First-principles data

Crystal  Symmetry  Case  Method  Remark  Result
(101) surface of α-cristobalite SiO2 with 4.9 Q³ silanols per nm²  -  reaction B-O-H* + AlMe3 → B-O-AlMe2* + CH4 (next cycle's ligand exchange; following O-H* + BCl3 → O-BCl2* + HCl and then O-BCl2* + H2O → O-BCl(OH)* + HCl and then O-BCl(OH)* + H2O → O-B(OH)2* + HCl; the grafted B is bonded to one O of the surface), 1.63 nm² cell  r²SCAN+rVV10  -  highest occupied level of the slab (before the step, relative to vacuum) -8.05 eV; lowest unoccupied level of the slab (before the step, relative to vacuum) -1.42 eV; change in the cell's outward dipole (at the transition state, from the surface before the step) -0.14 e Å
(111) face of bare iridium  -  ordered monolayer of the thiol C6H5F9S (R-SH → RS* + ½ H2, R = 1H,1H,2H,2H-perfluorohexyl), 3.14 molecules per nm², 2 per cell  r²SCAN+rVV10 on rev-vdW-DF2 geometries  not checked against measurements; a thicker slab probably binds a little more strongly  reaction energy per molecule (from the uncoated surface and the gas, negative if favourable) -2.44 eV
bare C54-TiSi2(001)  -  Si atom (bonded to 2 F, and to 2 Si of the surface) of intact adsorbed SiF2, coverage 0.64 per nm²  RPBE ΔSCF on r²SCAN+rVV10 geometries  not checked against measurements; the thin slab distorts; the surface is metastable, as it has a lower form; a bond of the surface opens  core-level Si 2p3/2 binding-energy shift (relative to Si bonded to 2 F in gaseous SiF2, after adding the adsorbate-free surface's work function) -5.66 eV
rutile SnO2  -  S_O center, net spin 1 μB at charge +5 and 0 μB at charge +4  r2SCAN  one charge is never the lowest (negative U); the same atoms are lower as another defect; it has rearranged away from the named sites; an unsure charge correction; one charge would lose its carrier to a band  mass-weighted displacement ΔQ between the charge states (+5/+4) 6.97 amu^½ Å; largest displacement of an atom between the charge states (+5/+4) 0.53 Å
SiH3(NiPr2)/Cu2O(111) adsorption system with a bare substrate  -  coverage 0.81 per nm², intact  r²SCAN+rVV10  not checked against measurements; at best metastable, as a reacted form is lower in r2SCAN+rVV10  adsorption energy (negative if bound) -1.40 eV
Nb2N  P-31m  Ir impurity, rich limits set by the pure elements or spontaneous vacancies, ignoring other compounds  PBEsol on r²SCAN geometries  the same calculation in r2SCAN missed its lab check  equilibrium activation energy of diffusion by Nb vacancies, from its most stable site (Nb-rich) 5.62 eV; equilibrium activation energy of diffusion by Nb vacancies, from its most stable site (N-rich) 4.01 eV
Au(111) slab, initially bare, with F surface coverage of 1.1 atoms per square nanometre  -  removal of one surface atom as Au(g), 0.87 nm² cell  rev-vdW-DF2//r²SCAN+rVV10  not checked against measurements; an upper bound  removal energy (at the easiest site found, with any ligands taken from the surface) 3.82 eV
ordered Ga0.125Al0.875N  Cm  Sr_Al center, an ordered alloy, on the 2a site with 4 N neighbours at a mean 1.90 Å  r²SCAN with HSE06 band edges + a polaron self-interaction correction  such peaks were too low in GaN; this method missed its lab check on levels  emission peak if radiative (electron capture at charge 0) 2.80 eV